Crystal	Case	Theory	Remark	Arrhenius activation energy of molecular desorption (250 °C) [eV]	Log10 of the prefactor of molecular desorption in s⁻¹ (250 °C)	Log10 of the rate constant of molecular desorption in s⁻¹ (150 °C)	Log10 of the rate constant of molecular desorption in s⁻¹ (250 °C)	Log10 of the rate constant of molecular desorption in s⁻¹ (350 °C)
amorphous SiO2 with 4.1 OH per nm²	HfCl4 adsorbed on a full inhibitor layer of 1,3-dimethylimidazol-2-ylidene (bound by IMe + H* → C5H9N2*; 0.7 per nm²), 1.45 nm² cell	transition-state theory on r²SCAN+rVV10	not checked against measurements; one patch of a glass that a learned potential made; the slab has a lower form; with estimated vibrations	2.38	18.0	-10.4	-4.9	-1.3